GGA-PBEsol predicts that TiMo6 in Fmmm has an a-axis lattice constant of 3.126 Å, a b-axis lattice constant of 4.461 Å, a c-axis length of 30.83 Å, a D_calc of 9.633 g/cm3, a mean nearest-neighbour distance of 2.695 Å and a minimum first-shell distance around Mo of 2.687 Å.
r²SCAN predicts that ZrTi3Ge4Si4 in C2 has an a-axis lattice constant of 8.540 Å, a b-axis lattice constant of 4.995 Å, a c-axis length of 8.758 Å, a D_calc of 5.669 g/cm3, a mean nearest-neighbour distance of 2.581 Å and a conventional unit-cell parameter β of 90.06 °.